Crystal; Functional; Energy above the parent binary compounds [meV/atom]
2H-AlN layer (6 µm, 1e16 cm⁻³ doping); GGA-PBEsol; 0.0
GaIn3Sb4 system at a strain level of −0.3 percent; GGA-PBEsol; 10.3
1e15 cm⁻³ doped GeSi of thickness 0.6 µm; GGA-PBEsol; 14.4
0.5 µm of In4AsP3, doped to 5e16 cm⁻³; GGA-PBEsol; 4.5
Ga3InAs4 system at a strain level of +1.35 percent; GGA-PBEsol; 17.3
20 µm of 2H-BAs, doped to 3.7e15 cm⁻³; GGA-PBEsol; 5.1
8 µm of 2H-SiC, doped to 2e15 cm⁻³; GGA-PBEsol; 0.6
1.5 µm of Ga4As3P, doped to 1e15 cm⁻³; GGA-PBEsol; 6.2
1e15 cm⁻³ doped GaP of thickness 0.8 µm; GGA-PBEsol; 0.0
AlIn3As4 system at a strain level of +1.35 percent; GGA-PBEsol; 7.7
InSb system at a strain level of −2 percent; GGA-PBEsol; 0.0
1e15 cm⁻³ doped AlInAs2 of thickness 1.15 µm; GGA-PBEsol; 10.8